Computed values

Compound; Case; Theory; Remark; Lower limit of log10 of the uptake-rate ratio Mo(110)/SiO₂ at 400 °C; Lower limit of log10 of the uptake-rate ratio Mo(110)/SiO₂ at 550 °C; Maximum log10 ratio of uptake rates, Mo(110) over SiO₂, at 400 °C (upper bound); Maximum log10 ratio of uptake rates, Mo(110) over SiO₂, at 550 °C (upper bound)
bare Mo(110) versus amorphous SiO2 with 4.1 OH per nm²; "initial uptake of MoCl5 after the inhibitor hexafluoroacetylacetone (enol) (100 Pa; a full layer wherever it stays), precursor at 10 Pa"; transition-state theory on rev-vdW-DF2//r²SCAN+rVV10 (no better than guessing on published processes); "this method missed its lab check on sticking probabilities; first steps on ideal surfaces, not a film's selectivity; one patch of a glass that a learned potential made; the limits are for a further step that takes 1 s or no time; the slab has a lower form; this approach missed its lab check on selectivity; uptake on Mo(110) is rough; uptake on SiO2 may be too low"; -11.1; -11.6; -7.8; -6.4